Simulation summary

| compound | symmetry | functional | remark | formation energy [eV/atom] |
|---|---|---|---|---|
| Zr2ZnAl | Cmmm | PET-OMAD-S (machine-learned potential) | - | -0.37 |
| Cd3HgS2Te2 | P3m1 | DFT-LDA | - | -0.40 |
| MgPt4PdSb | P4/mmm | DFT-LDA | - | -0.47 |
| BaAu2Si | Pmmn | optB88-vdW | - | -0.48 |
| BaSr3CaTe5 | Cm | DFT (PBEsol) | - | -1.72 |
| K5AuO2Te | P4/mmm | BLYP | - | -1.24 |
| Ca3W2N6 | I4/mmm | MS0 | doubtful: it includes the strain energy of another functional's geometry | -0.91 |
| Rh5Pt | Cmmm | hybrid DFT (HSE06) | - | -0.02 |
| CaYAuAg | F-43m | DFT (PBEsol) | - | -0.56 |
| Sc2Rh4Cu2B | I4/mmm | hybrid DFT (HSE06) | - | -0.86 |
| ZrV2N | P4/nmm | DFT (PBEsol) | - | -0.95 |
| CrMoNi8 | P4/m | AM05 | - | -0.06 |
| Ge3C | P-4m2 | PET-OMAD-S (machine-learned potential) | - | 0.48 |
| Li2MgTiSe4 | P2/m | PET-OMAD-S+D3(BJ) (machine-learned potential) | - | -1.22 |
| PbS2 | Pa-3 | r2SCAN+rVV10 | - | -0.46 |
| AlGa3GeSb2Te | Cm | WC | doubtful: it includes the strain energy of another functional's geometry | -0.14 |